Calculations on the reaction Ni(Me-amd)* → Ni(CH3NC(CH3)NCH2)* + H* on Al-terminated Ni2Al3(10-11) (Me-amd: N,N'-dimethylacetamidinate) with rev-vdW-DF2 (remark: the barrier may be too low, as DFT didn't follow the whole path) yield a C-H distance in the transition state (breaking bond) of 1.69 Å, a magnitude of the transition state's imaginary frequency (rigid slab) of 732 cm-1, a net Bader charge on the adsorbate in the transition state of -2.51 e and a zero-point correction to the forward barrier of -0.15 eV.
Calculations on the post-reaction complex of the gas-phase protolysis ScHCl2 + H2 → ScH2Cl + HCl (multiplicity: singlet) with ωB97X-D3(BJ) yield an entropy at 298 K and 1 bar relative to the separated reactants of -97.4 J/(mol K) and a total Hirshfeld charge on the first reactant's atoms of 0.08 e.
With PBEsol ΔSCF on HSE06 geometries, we obtain for an O atom (bonded to 3 Al at 1.77 to 1.83 Å; 2.4 Å from the defect's centre; 3.8 Å into the amorphous Al2O3 from the interface) at an O vacancy (charge +2; 3.1 Å into the amorphous Al2O3 from the interface) in a stack of amorphous HfO2/amorphous Al2O3 heterostructure (remark: atoms' shifts narrowly missed their lab check; one small model of the interface; atoms move off their sites; the defect has rebonded away from its first site) a core-level O 1s binding-energy shift (relative to the mean line inside the amorphous Al2O3 without the defect) of 1.21 eV, an initial-state part of the O 1s shift (relative to the mean line inside the amorphous Al2O3 without the defect) of 0.90 eV and a final-state (screening) part of the O 1s shift (relative to the mean line inside the amorphous Al2O3 without the defect) of 0.31 eV.
With r²SCAN, we obtain for fluorine at the coincidence-lattice interface of iridium (111) with the nitrogen-terminated (0001) face of WC-type TaN (substitutional solute on the Ir sublattice at 1.1 Å from the interfacial plane, 1.02 nm² per solute, 16:13 supercell matching, rotation 13.9°, in-plane strain in TaN of 2.7% and 2.7%) (remark: not checked against measurements; an idealized interface, with no sites tried inside the TaN; the solute relaxes over 1 Å off that site) a segregation energy from a substitutional site in bulk Ir (negative if bound) of -2.74 eV.
Calculations on an O atom (neighbours Zn at 1.86 Å (which has 3 O), Zn at 1.95 Å (4 O), Zn at 2.02 Å (4 O), Zn at 2.12 Å (5 O); 2.69 Å from the defect) at an O vacancy (charge +2; the missing O was bonded to 1 In and 3 Zn; nearest metals Zn at 2.2 Å, Zn at 2.4 Å, Zn at 2.4 Å, In at 2.6 Å and Zn at 3.1 Å) in indium zinc oxide (amorphous, 1 In per 3 Zn) (1 eV broadening applied, energy calibrant: measured ZnO peak) with r2SCAN with half a core hole (remark: such values missed their lab check; a learned potential made the glass) yield an onset of the O K-edge absorption (where the cross-section reaches 0.25 Mb) of 531.23 eV, a centroid of the O K-edge absorption (over 528 to 548 eV) of 539.25 eV, a peak energy of the O K-edge absorption (1st of 5 peaks) of 534.8 eV, a peak energy of the O K-edge absorption (2nd of 5 peaks) of 537.5 eV, a peak energy of the O K-edge absorption (3rd of 5 peaks) of 540.4 eV and a peak energy of the O K-edge absorption (4th of 5 peaks) of 543.1 eV.
With LAK on r2SCAN geometries, we obtain for an O atom (bonded to 2 Ga and 1 Zn; 3.29 Å from the defect) at an O vacancy holding one H (charge +1; as H on metal; the missing O was bonded to 2 Ga and 1 Zn; nearest metals Ga at 1.8 Å, Zn at 2.1 Å, Ga at 2.8 Å, Zn at 2.9 Å and Ga at 3.2 Å) in gallium zinc oxide (amorphous, 1 Ga per 1 Zn) (remark: such values missed their lab check; a learned potential made the glass) a quadrupole coupling C_Q of ¹⁷O of 4.35 MHz.
With r²SCAN, we obtain for He interstitial migration in TiC (titanium(IV) carbide) (space group Fm-3m, cubic) (at the rate-limiting saddle point for three-dimensional migration, He adjacent to 2 Ti and 2 C, while at equilibrium He replaces one C and pushes it off its site) a Bader charge of He of -0.10 e and a Bader volume of He of 3.2 Å³.
Calculations on the reaction CH2CHCH(CH2)O* → CH2CHCHCH2* + O* on Rh(100) with optB88-vdW//rev-vdW-DF2 (remark: not checked against measurements) yield a reaction energy (each species adsorbed separately) of -0.76 eV.